* GdRuO4 (space group P2_1/c), (001) surface, 10.8 Å thick: MS-B86bl (remark: not the ground state; doubtful) valence band maximum below the vacuum level 4.47 eV
* Pd2Pt3Te (space group C2/m): HSE06 hybrid DFT modulus of rigidity (Hill average) 35.34 GPa, E_Hill 99.97 GPa, Poisson's ratio from the Hill-averaged bulk and shear moduli 0.414, longitudinal acoustic velocity (polycrystalline average) 3.903 km s⁻¹, transverse elastic wave velocity in the polycrystal 1.492 km s⁻¹, θ_D from the mean sound velocity 199.4 K